[PET-OMat-S (machine-learned potential)] In8NAs4Sb3 (P3m1): bulk modulus = 43 GPa
[DFT-PBE] Ba2PbSnO6 (P4/mmm): bulk modulus = 108 GPa
[GFN1-xTB (tight binding)] Bi5SbTe6 (#156): bulk modulus = 63 GPa
[SevenNet-l3i5 (machine-learned potential)] LuIn2AlO6 (#146): bulk modulus = 159 GPa
[PET-OMat-S (machine-learned potential)] B2 ScMg (Pm-3m): bulk modulus = 47 GPa
[DFT-r2SCAN] SnGe (P-3m1): bulk modulus = 51 GPa
[MACE-MPA-0 (machine-learned potential)] LaScTa2O8 (#3): bulk modulus = 137 GPa
[GFN1-xTB (tight binding)] GaAl2P3 (P3m1): bulk modulus = 64 GPa
[Stillinger-Weber (force field)] ordered Cd0.5Hg0.5S0.5Te0.5 (#156): bulk modulus = 51 GPa
[MACE-MPA-0 (machine-learned potential)] MgZrBi2 (R-3m): bulk modulus = 51 GPa
[DFT (LDA)] BaAu2Se2 (#139): bulk modulus = 78 GPa
[PET-OMat-S (machine-learned potential)] ordered TiNb0.5Ta0.5Si4 (#25): bulk modulus = 143 GPa
[DFT-r2SCAN] Sc2GaN3 (#187): bulk modulus = 174 GPa
[MACE-MPA-0 (machine-learned potential)] Ni3Au3Sn2 (#25): bulk modulus = 106 GPa
[DFT-r2SCAN] bcc bismuth: bulk modulus = 57 GPa; vs experimental value: Bi (R-3m): bulk modulus = 31.3 GPa (293 K)
[MACE-MPA-0+D3(BJ) (machine-learned potential)] calcium sulfate (CaSO4) (#216): bulk modulus = 45 GPa; vs experimental value: CaSO4 (anhydrite, Cmcm): bulk modulus = 56 GPa
[optB88-vdW] HgZn4As3 (P4/mmm): bulk modulus = 28 GPa
[DFT-PBEsol] CoPb (Pm-3m): bulk modulus = 104 GPa
[PBE+D3(BJ)] titanium trisulfide (TiS3) (#11): bulk modulus = 47 GPa
[MACE-MPA-0 (machine-learned potential)] Mg4CuO5 (#87): bulk modulus = 156 GPa
[MACE-MPA-0 (machine-learned potential)] Ta2ZrCN2 (#6): bulk modulus = 245 GPa
[MACE-MPA-0 (machine-learned potential)] NiSn3P4 (I-42m): bulk modulus = 68 GPa
[DFT-PBEsol] YAg3B (#221): bulk modulus = 114 GPa
[PET-OMAD-S (machine-learned potential)] ZrWC (#156): bulk modulus = 212 GPa
[GFN1-xTB (tight binding)] NbS2 (P-3m1): bulk modulus = 80 GPa; vs experimental value: NbS2 (phase not stated): bulk modulus = 57 GPa
[PET-OMAD-S (machine-learned potential)] SnSi13 (R3): bulk modulus = 83 GPa
[PET-OMat-S (machine-learned potential)] PbAs2O6 (#162): bulk modulus = 114 GPa
[MACE-MPA-0 (machine-learned potential)] ScInBi2O6 (#146): bulk modulus = 84 GPa
[PET-MAD-S 1.6 (machine-learned potential)] zinc silicon nitride (ZnSiN2) (#156): bulk modulus = 184 GPa
[DFT-PBE] LiNbF3 (P63/mmc): bulk modulus = 45 GPa
[DFT-PBEsol] cubic perovskite cesium germanium chloride: bulk modulus = 31 GPa
[SevenNet-0 (machine-learned potential)] Zn2Sc2O5 (P63/mmc): bulk modulus = 143 GPa